crystal, space group, case, method, result
cobalt disilicide, "Fm-3m, No. 225", "(111) cleavage with Re replacing Co atoms at the fracture plane, fluorite-type lattice, 2.05 Re atoms per nm² or 1 per 4 surface-cell primitives, neutral cell, interplanar cut at 1.53 Å spacing, both new surfaces terminated by Si, initial state with Re inside the crystal", r2SCAN, Bader charge on Re -1.27 e; closest Re-Si contact 2.463 Å; out-of-plane expansion at the sheet 0.16 Å
molybdenite (molybdenum(IV) sulfide), "P63/mmc, No. 194", "substitutional C on the S site complexed with substitutional Re on the Mo site (C_S–Re_Mo), 2H polytype, at the measured lattice, charge +1, atom: Re with 1 C at 2.01 Å and 5 S at 2.39 to 2.40 Å, part of the defect", r2SCAN, ground-state Bader charge of Re 1.04 e
VN, P-6m2, Re on V's site, r2SCAN, Bader charge on Re 1.35 e; Re magnetic moment 0 Bohr magnetons; defect relaxation volume 2.5 Å^3; closest Re-N contact 2.07 Å; closest Re-V contact 2.66 Å